Formula & Case & Method & Remark & Result \\
\hline
an O vacancy near the interface of amorphous SiO2 on β-Ga2O3(-201) & 5.1 Å into the amorphous SiO2 from interface 1, total charge 0, reaction: Si-Si + H2 → Si-H + H-Si & HSE06 & one path at one site in one model; not checked against measurements & transition-state energy relative to the isolated neutral site and gas-phase H$_2$ 2.34 eV; energy of the reaction-path end point relative to the neutral site and H$_2$ at infinite separation -0.28 eV \\
regular Si-O bond near the interface of HfO$_2$/SiO$_2$ on Si$_{0.75}$Ge$_{0.25}$(001) strained to Si & 1.7 Å into the amorphous SiO2 from interface 1, the upper (001) face of Si0.75Ge0.25 against SiO2, total charge 0, reaction: among the atoms of Si-O + H2, a step that breaks Hf-H and H-H and forms O-H and Si-H & r2SCAN & one path at one site in one model; a more direct path may be much lower; not checked against measurements & transition-state energy relative to the isolated neutral site and gas-phase H$_2$ 2.72 eV \\
an O vacancy near the interface of SiO2 on Ge(001) & 0.5 Å into the amorphous SiO2 from interface 1, total charge 0, reaction: Si-Ge + H2 → Si-H + H-Ge & r2SCAN & one path at one site in one model; an end point may not be fully relaxed; may include a change elsewhere in the stack; more than one step, with one saddle converged; not checked against measurements & transition-state energy relative to the isolated neutral site and gas-phase H$_2$ 1.88 eV \\